Simulation summary

MoS4Se2V2 (0001) surface [No. 156], top layer Se, then Mo, Se and S | r2SCAN+rVV10 | work function: 5.4 eV
Pa3Sb4 [I-43d], (211) surface, ending in Sb over Sb and Pa | r2SCAN+rVV10 | work function: 4.7 eV
CFeGaY2 (001) surface [No. 123], top layer Y2C, then FeGa | r2SCAN | work function: 2.9 eV
PdTi2V (101) surface [No. 123], top layer Ti, then Pd | r2SCAN | work function: 3.7 eV
Ge2LaNi (001) surface [No. 63], top layer Ge2LaNi, then Ge2LaNi | r2SCAN | work function: 3.8 eV
Cu4Ge [I4/m], (101) surface, ending in Cu over Cu and Ge | r2SCAN | work function: 4.4 eV
AlB14Ni20 (100) surface [No. 225], top layer B, then 4 B | r2SCAN | work function: 5.4 eV
SiY (210) surface [No. 62], top layer Si, then Y | r2SCAN | work function: 3.6 eV
AsCu3S4 (110) surface [No. 215], top layer CuAsS2, then Cu2S2 | r2SCAN | work function: 5.5 eV
Mg8Pd (101) surface [No. 139], top layer half a layer of Mg2Pd, then 3 Mg | r2SCAN | work function: 3.6 eV
AsS5Sc7 (010) surface [No. 63], top layer half a layer of Sc, then 2 Sc and 2 S | r2SCAN | work function: 3.5 eV
Cr3Ga2V3 (11-20) surface [No. 155], top layer 2 Cr, then Cr | r2SCAN | work function: 4.1 eV
IrO6PtSr2 (110) surface [No. 12], top layer O, then Sr | r2SCAN | work function: 4.3 eV
Ba3IrMn2O9 (10-11) surface [No. 166], top layer half a layer of BaO, then Ba | r2SCAN | work function: 3.1 eV
Na2YbCdSb2 [Pmc21], (011) surface, ending in Na over Yb | r2SCAN+rVV10 | work function: 2.3 eV
LaP2Ru2 (001) surface [No. 139], top layer P, then 2 Ru | r2SCAN | work function: 5.0 eV
D022 HfAl3 [I4/mmm], (001) surface, ending in 2 Al over HfAl | r2SCAN | work function: 4.3 eV
CuSb3Zr2 (101) surface [No. 115], top layer Sb, then Sb and Zr | r2SCAN | work function: 4.7 eV
Cu2HgIn2S5 (001) surface [No. 8], top layer S, then Cu | r2SCAN | work function: 5.8 eV
Al16Ru7Zr6 (100) surface [No. 225], top layer 4 Al, then 4 Al and Zr | r2SCAN | work function: 3.7 eV
Al8DyFe4 (101) surface [No. 139], top layer Al, then Al and Fe2Al2 | r2SCAN | work function: 4.2 eV
Au2SnSrZn (101) surface [No. 119], top layer Sr, then Sn | r2SCAN | work function: 2.6 eV
B4Sc (111) surface [No. 127], top layer 2 Sc, then 2 B | r2SCAN | work function: 3.0 eV
CaNiPt (011) surface [No. 74], top layer Ca, then Ni2Pt | r2SCAN | work function: 2.1 eV